Computed values

In the lab, CaGa2S4 (orthorhombic, Fddd) shows a band gap of 4.2 eV. CaGa2S4 (Cccm) was studied in DD-r2SCANH with spin-orbit coupling, where its calculated E_g equals 4.36 eV.

Within r2SCAN+rVV10, the Zn8TeSe7 (100) surface (F-43m) is found to have a surface energy γ of 0.68 J/m2.

Within RPBE, Zr6N5 (C2/m) is found to have a RPBE E_ad(CO) of -2.698 eV.

Within r2SCAN+rVV10, MoTe6O6F30 (P-1) is found to have a lattice energy of 216.7 kJ/mol and a non-dispersion-corrected lattice energy of 49.1 kJ/mol.

BaGe3 (P63/mmc) was studied in r2SCAN meta-GGA, where its calculated density equals 5.66 g/cm3, its energy relative to competing phases equals 83 meV/atom, its cohesive energy per atom equals 3.81 eV/atom and its D(E_F) equals 0.34 per eV per atom.

BaNiF4 (Cmc21) was studied in r2SCAN+U, where its calculated density equals 5.16 g/cm3 and its energy relative to competing phases equals 2 meV/atom.

Co on Ga's site in Ga2Ti2O7 (P21/c) was studied in the study of a defect (r2SCAN, against HSE06's band edges), where its formation energy of the defect with the Fermi level at mid-gap, under growth conditions that favour it equals 0.56 eV.

Measurements on Bi2O3 (monoclinic, P21/c) find a formation enthalpy of -574 kJ/mol (298 K). HP-Bi2O3 was studied in r2SCAN+rVV10, where its formation energy equals -1.32 eV/atom.